{"formula": "HfZrO4", "sg": "Pc", "case": "Si on Hf's site next to interstitial O, polar orthorhombic phase, Hf and Zr in alternate (001) planes, charge -1, spin 1/2, about C1 symmetry, nucleus: O with 1 Si at 1.76 Å, 1 Hf at 2.18 Å and 1 Zr at 2.37 Å, 2.49 Å from the atom with the most spin", "xc": "DD-PBE0 on HSE06 geometries", "remark": "this charge is never the stable one", "isotropic ¹⁷O HFCC [MHz]": -10.9, "¹⁷O anisotropic hfi parameter (A∥ − a)/2 [MHz]": -6.49, "CQ(¹⁷O) [MHz]": -4.14, "net unpaired spin inside the atomic Voronoi polyhedron [electrons]": 0.037}
{"formula": "the reaction cyclo[CCCHCHCHCH]* → cyclo[CCCCHCHCH]* + H* on Si-terminated tetragonal WSi2(112) precovered with 14.5 Si per nm²", "case": "1.24 nm² cell", "xc": "r2SCAN+rVV10//rev-vdW-DF2", "remark": "the same calculation in rev-vdW-DF2 missed its lab check on clean surfaces' barriers; the surface itself rearranges; the layer rearranges into a lower form than its reference; the barrier may be far too high, as the path may not begin at the reactant's lowest pose; the search may have missed a lower arrangement of the layer", "reverse reaction barrier with respect to separately adsorbed products [eV]": 2.22}
{"formula": "the reaction Rh(C2H4)2(acac)* → Rh(C2H4)2* + acac* on Rh(211) precovered with 7.3 CO per nm²", "case": "1.78 nm² cell, acac: acetylacetonate", "xc": "harmonic transition-state theory on r2SCAN+rVV10//rev-vdW-DF2", "remark": "the same calculation in rev-vdW-DF2 missed its lab check on clean surfaces' barriers; the barrier may be far too high, as the path may not begin at the reactant's lowest pose; a lower path may have been missed; the slab's lower magnetic state isn't used; may be too fast, as any rise to the separated fragments isn't counted", "log10 of the forward rate constant in s⁻¹ at 200 °C": 7.0, "log10 of the forward rate constant in s⁻¹ at 300 °C": 8.1, "log10 of the forward rate constant in s⁻¹ at 400 °C": 8.9, "log10 of the reactive sticking coefficient at 300 °C, neglecting site blocking by the layer": 0.0}
{"formula": "rearranged fluorinated (0001) surface of hexagonal La2O3, with F, after O → 2 F exchange at 0.8 O per nm²", "case": "removal of one surface atom as LaF3(g), 1.20 nm² cell", "xc": "HSE06//r2SCAN+rVV10", "remark": "not checked against measurements; an upper bound", "E_rem, lowest value among the sites found, any ligands sourced from the surface [eV]": 5.22}
{"formula": "amorphous form of ZrF4", "case": "reaction Zr* + 4 F* + 4 CH3OH(g) → Zr vacancy + Zr(OCH3)4(g) + 4 HF(g) at a top Zr atom (originally bonded to 6 F), 1.39 nm² cell", "xc": "rev-vdW-DF2//r2SCAN+rVV10", "remark": "r2SCAN+rVV10 missed its lab check on which materials etch; one site of one small amorphous model", "overall energy of reaction per atom etched [eV]": 4.20}
{"formula": "quartz (silica)", "sg": "P3_221", "case": "pair made of a sulfur substitutional on oxygen and a missing oxygen atom, charge +1, spin 1/2, about C1 symmetry, nucleus: Si with 2 O at 1.61 to 1.63 Å and 1 S at 2.10 Å, with the most spin", "xc": "DD-PBE0 on HSE06 geometries", "remark": "this charge is never the stable one; the isotropic part lacks core polarization", "²⁹Si a_iso [MHz]": -1050, "b(²⁹Si) (A∥ = a + 2b) [MHz]": -60.8}
{"formula": "a-InGaZnO (In:Ga:Zn = 10:1:1)", "case": "O atom (bonded to 3 In and 1 Zn; 2.63 Å from the defect) at an O vacancy holding two H (charge 0; as two H on metals; the missing O was bonded to 3 In and 1 Ga; nearest metals Ga at 1.8 Å, In at 2.3 Å, In at 2.4 Å, In at 2.5 Å and In at 3.6 Å)", "xc": "r²SCAN", "remark": "such values missed their lab check; a learned potential made the glass; includes a lasting rearrangement of the glass", "¹⁷O NMR quadrupolar coupling parameter C_Q [MHz]": 1.65, "η (EFG)": 0.39}
{"formula": "clean TiN(100) surface", "case": "one impact of a neutral 35 eV Ar atom, incident along the normal, aimed at a point 0.1 Å from the middle of the widest gap between the top atoms, on a line that passes 1.40 Å from N at the top and 1.58 Å from N at the top, slab at 0 K, at the moment of the greatest force on the projectile", "xc": "RPBE on r2SCAN geometries", "remark": "not checked against measurements; one trajectory, not a mean", "system potential energy measured from that of the unperturbed target and the free projectile [eV]": 17.42}
{"formula": "reaction H2* → 2 H* on Ru(10-15) precovered with 1.8 chd per nm²", "case": "1.69 nm² cell, chd: 1,3-cyclohexadiene", "xc": "r2SCAN+rVV10//rev-vdW-DF2", "remark": "not checked against measurements; an adsorbed state may be short-lived; it may split as it lands", "reaction energy with each species adsorbed separately [eV]": -0.82}
{"formula": "reaction Al(EtCp)(CH3)* → Al(CH3)* + (EtCp)* on Al/Ru-terminated RuAl(110)", "xc": "harmonic transition-state theory on r2SCAN+rVV10//rev-vdW-DF2", "remark": "the same calculation in rev-vdW-DF2 missed its lab check on barriers; the slab's lower magnetic state isn't used", "log10 kb (s⁻¹ per site, unit coverages) at 300 °C": 6.8}
{"formula": "3C-silicon carbide", "sg": "F-43m", "case": "cobalt substitutional on silicon, 3C polytype, charge 0, spin 1/2, about Cs symmetry, nucleus: Co with 4 C at 1.93 to 1.94 Å, part of the defect and with the most spin", "xc": "r2SCAN on HSE06 geometries", "remark": "not checked against measurements", "CQ(⁵⁹Co) [MHz]": -99.9}
{"formula": "(001)-oriented polar orthorhombic Hf0.5Zr0.5O2 (space group Pca2_1) between short-circuited titanium-terminated TiN(111) electrodes", "case": "8 cation planes thick, ordered alloy, rock-salt TiN strained to fit the film, single domain, polarization counted from cubic fluorite, with Al in place of all the outermost cations and 1/2 O removed for each outermost cation at its top interface", "xc": "LDA on r2SCAN+rVV10 geometries", "remark": "not checked against measurements; an interface reacted; such voltages were far off in lab checks, mostly with the wrong sign", "V_built-in (top-electrode minus bottom-electrode electron barrier, zero electric displacement) [V]": 0.46}